Q: What does r²SCAN+rVV10 give for demicheleite-(Cl) (BiSCl)?
A: The Cl 3p-band center vs. VBM (occupied states) is -2.22 eV.

Q: What does r2SCAN give for Na2GeIr2S6 (space group C2/m)?
A: The S 3p-band center vs. VBM (occupied states) is -3.16 eV.

Q: What does r²SCAN+rVV10 give for KTlSnBr6 (space group P-31c)?
A: The Sn 5s-band center vs. VBM (occupied states) is -7.65 eV, the number of electrons in occupied 5p states per Sn atom is 1.9, the number of electrons in occupied 4p states per Br atom is 5.4 and the Br 4p-band center vs. VBM (occupied states) is -1.57 eV.

Q: What does r²SCAN+rVV10 give for K2CeBr4Cl2 (space group C2/m)?
A: The Br 4p-band center vs. VBM (occupied states) is -1.09 eV, the number of electrons in occupied 3p states per Cl atom is 5.4 and the Cl 3p-band center vs. VBM (occupied states) is -1.62 eV.

Task: estimate the r²SCAN+U+rVV10 result for RbBiCrCl6 (space group C2).
Answer: Cr 3d-band center vs. VBM (occupied states) -1.87 eV, number of electrons in occupied 3p states per Cl atom 5.5 and Cl 3p-band center vs. VBM (occupied states) -3.54 eV

Q: What does r²SCAN+rVV10 give for TlCdInBr4 (space group P21/m)?
A: The In 5s-band center vs. VBM (occupied states) is -2.13 eV, the number of electrons in occupied 5p states per In atom is 0.8, the number of electrons in occupied 4p states per Br atom is 5.5 and the Br 4p-band center vs. VBM (occupied states) is -2.06 eV.

Task: estimate the r²SCAN+rVV10 result for SnBrCl (space group Pnma).
Answer: Cl 3p-band center vs. VBM (occupied states) -2.70 eV

Q: What does r²SCAN+rVV10 give for Ba4Si2Te5Se3 (space group P1)?
A: The Te 5p-band center vs. VBM (occupied states) is -1.67 eV, the number of electrons in occupied 4p states per Se atom is 4.9 and the Se 4p-band center vs. VBM (occupied states) is -2.29 eV.

Q: What does r²SCAN+rVV10 give for Tl2InGaTe4 (space group I-42m)?
A: The Te 5p-band center vs. VBM (occupied states) is -2.21 eV.

Task: estimate the r²SCAN+rVV10 result for CsSm2CuSe4 (space group Cmcm).
Answer: Se 4p-band center vs. VBM (occupied states) -2.64 eV

Task: estimate the r²SCAN+rVV10 result for Cs3CaSn2Br9 (space group P-3m1).
Answer: Br 4p-band center vs. VBM (occupied states) -2.77 eV

Task: estimate the r²SCAN+rVV10 result for RbAuUSeS2 (space group Cmcm).
Answer: U 5f-band center vs. VBM (occupied states) -0.81 eV, number of electrons in occupied 4p states per Se atom 4.6, Se 4p-band center vs. VBM (occupied states) -3.07 eV, number of electrons in occupied 3p states per S atom 4.6 and S 3p-band center vs. VBM (occupied states) -3.19 eV